CsRhPuS$_3$ (cesium rhodium plutonium sulfide) [P2$_1$/m]; r2SCAN+rVV10; computed band gap 0.00 eV
Cs$_3$Ag$_2$F$_7$ (cesium silver fluoride) [I4/mmm]; r2SCAN meta-GGA; computed band gap 0.00 eV